clean (100)-oriented TiN surface, reaction [C4H7O]* + MoCl5 → Cl* + [C4H7O]MoCl4* at a full inhibitor layer of butanal (bound by butanal → C4H7O* + ½ H2; 5.6 per nm²), less one molecule per cell,, 1.78 nm² cell by r2SCAN+rVV10 (remark: not checked against measurements; in the adsorbed product the ligand only bridges to the surface; other bonds change too) => reaction energy (from the separated reactants to the adsorbed products) -3.34 eV
gaseous RuFCl2⁻, quintet, anion of: dichlorofluororuthenium by B2GP-PLYP-D3(BJ)//ωB97X-D3(BJ) => electronic energy of the triplet relative to the quintet 0.55 eV
conversion of MoNI* and H* to MoN* and HI* on the mixed Mo–N termination of β-Mo2N(001) by rev-vdW-DF2 (remark: this method puts whole depositions too far uphill) => reaction energy (each species adsorbed separately) 2.46 eV
gas-phase silylation Ru(Me-amd)2(CO)2 + Si2H6 → Ru(Me-amd)(SiH3)(CO)2 + SiH3N(C(CH3)(NCH3))(CH3), Me-amd: N,N'-dimethylacetamidinate by transition-state theory with Eckart tunneling on PBE0-D3(BJ)//ωB97X-D3(BJ) (remark: not checked against measurements) => log10 of the rate constant in cm³ molecule⁻¹ s⁻¹ (100 °C, high-pressure limit) -31.1, log10 of the rate constant in cm³ molecule⁻¹ s⁻¹ (200 °C, high-pressure limit) -27.9, log10 of the rate constant in cm³ molecule⁻¹ s⁻¹ (300 °C, high-pressure limit) -25.8, log10 of the rate constant in cm³ molecule⁻¹ s⁻¹ (400 °C, high-pressure limit) -24.3
splitting of SiF3–CH3 (a cluster mimicking low-k organosilica) at the Si–C bond by F⁻ in water, 4 further explicit waters, etchant at 1 mol/L, associative path by DLPNO-CCSD(T)/CBS//B3LYP-D4 plus ωB97M-V/SMD solvation (remark: this method missed its lab check; the change with temperature is unreliable) => log10 of the Eyring rate per bond in s⁻¹ (80 °C, 1 mol/L of etchant) -7.7
InGaZnO4 (amorphous, low density, 5.24 g/cm³), O atom (bonded to 2 In and 2 Zn; 3.32 Å from the defect) at interstitial H (charge +1; as a hydroxyl; nearest metals Zn at 2.5 Å, Zn at 2.5 Å, In at 2.8 Å, In at 2.8 Å and Ga at 2.9 Å) by DFT (r2SCAN) (remark: not checked against measurements; a learned potential made the glass; includes a lasting rearrangement of the glass; without the cell's charged background, about 0.2 eV higher per unit of positive charge; with the core hole its sign may differ) => initial-state O 1s binding-energy shift (relative to its element's mean in the defect-free film) 0.04 eV, initial-state O 1s binding-energy shift (relative to the same atom without the defect) 0.02 eV
methyl-functionalized amorphous SiO2 (model of SiOCH) with 2.8 Si-CH3/nm² and 1.4 OH/nm², bis(diethylamino)silane adsorbed, 1.45 nm² cell by transition-state theory on ωB97M-V//r2SCAN+rVV10 (remark: not checked against measurements; one patch of a glass that a learned potential made; the slab may have a lower form) => Arrhenius activation energy of molecular desorption (250 °C) 0.96 eV, log10 of the rate constant of molecular desorption in s⁻¹ (150 °C) 8.0, log10 of the rate constant of molecular desorption in s⁻¹ (250 °C) 10.3, log10 of the rate constant of molecular desorption in s⁻¹ (350 °C) 11.7, log10 of the rate constant of molecular desorption in s⁻¹ (450 °C) 12.8
gas-phase dissociation InH3(NMe3) → InH3 + NMe3 by ωB97M-V//ωB97X-D3(BJ) (remark: not checked against measurements) => bond dissociation energy at 0 K 0.92 eV
reaction Ru(CH3NC(CH2)NCH3)(Me-amd)* → Ru(Me-amd)* + CH3NC(CH2)NCH3* on Ru(10-11), Me-amd: N,N'-dimethylacetamidinate by rev-vdW-DF2 (remark: this method puts whole depositions too far uphill) => reaction energy (each species adsorbed separately) 0.32 eV
the gas-phase dissociative ionization e⁻ + V(OH) → V + OH⁺ + 2 e⁻ by ωB97M-V//ωB97X-D3(BJ) (remark: not checked against measurements; a ground state's spin is unsure) => thermochemical threshold energy at 0 K 17.27 eV
the transition state of the gas-phase ligand exchange Rh(CH2CHCH2)3 + SiCl4 → Rh(CH2CHCH2)2Cl + SiCl3CH2CHCH2, singlet path by ωB97X-D3(BJ) => Si-C distance (forming bond) 2.63 Å, Si-C Mayer bond order (forming bond) 0.32
R3m InGaZnO4 with 25% of the In atoms replaced by Zr (3.1×10²¹ cm⁻³), crystal with Ga and Zn in separate layers, periodic array of neutral dopants, at the undoped r2SCAN lattice, no spin-orbit coupling by TASK on r2SCAN geometries (remark: not checked against measurements) => number of free electrons per dopant 1
an isolated pair of neutral Ru and Xe atoms, lowest electronic state found, head-on collision, by centre-of-mass energy by scalar-relativistic Hartree-Fock (remark: not checked against measurements) => distance of closest approach (at 1000 eV) 0.720 Å, distance of closest approach (at 3000 eV) 0.518 Å
gaseous As2, name: diarsenic by B2GP-PLYP-D3(BJ)//ωB97X-D3(BJ) (remark: not checked against measurements) => vertical electron affinity 0.59 eV, adiabatic electron affinity 0.80 eV, anion vertical detachment energy 0.78 eV
Si2N2O (Cmc21, #36), nitrogen-on-oxygen antisite (NO), charge +1, spin 1, about Cs symmetry, nucleus: N with 3 Si at 1.70 to 1.74 Å, 2.71 Å from the atom with the most spin, mean of 2 alike by hybrid DFT (HSE06) (remark: HSE06, which gave the structure, may spread the hole too far) => principal ¹⁴N hyperfine value (smallest in size) 1.16 MHz, principal ¹⁴N hyperfine value (middle in size) 1.39 MHz, principal ¹⁴N hyperfine value (largest in size) 7.72 MHz, core-polarization part of the isotropic ¹⁴N hyperfine coupling -2.08 MHz
formation of the TiH⁺/Cl⁻ ion pair in electron collisions with free TiHCl molecules by CCSD(T)//ωB97X-D3(BJ) (remark: not checked against measurements) => thermochemical threshold energy at 0 K 8.05 eV